Simulation summary

compound	symmetry	system	method	remark	result
rutile O2Sn	P42/mnm, no. 136	Nb_Sn-Al_Sn complex, charge +1, spin 1/2, about Cs symmetry, nucleus: Nb with 6 O at 1.89 to 2.08 Å, part of the defect, 4.69 Å from the atom with the most spin	PBEsol on HSE06 geometries	not checked against measurements	eQV_zz/h of the ⁹³Nb nucleus -62.8 MHz
monoclinic HfO2	P21/c	Nb on Hf's site, charge 0, spin 1/2, about C1 symmetry, nucleus: Nb with 7 O at 2.00 to 2.26 Å, part of the defect and with the most spin	DD-PBE0 on HSE06 geometries	not checked against measurements	eQV_zz/h of the ⁹³Nb nucleus 125 MHz
monoclinic O2Zr	P21/c, no. 14	Nb_Zr-Ge_Zr complex, charge -2, spin 1/2, about C1 symmetry, nucleus: Nb with 7 O at 2.00 to 2.28 Å, part of the defect and with the most spin	HSE06	not checked against measurements	eQV_zz/h of the ⁹³Nb nucleus -111 MHz; η 0.89